Formula	Space group	Functional	Remark	net spin moment [μ_B/atom]
In2SiS5	P63/mmc	r2SCAN+rVV10	-	0.00
ZnGeAsP	I2₁2₁2₁, no. 24	r2SCAN+rVV10	-	0.00
HfRh₂Sn₂	Pmmn, no. 59	r²SCAN	-	0.00
K₂AgCuF₆	P2₁/c, no. 14	r2SCAN+U+rVV10	-	0.00
Fe₅CoGa₂	Pn-3m, no. 224	r²SCAN	-	1.78
CaNdNi6	P4/mmm	r²SCAN	4f moments left out; the magnetic order is undecided	0.00
Mn₂Co₃Ir	P3m1, no. 156	r²SCAN	-	0.90
PdSO₄	C2/c, no. 15	r²SCAN	-	0.00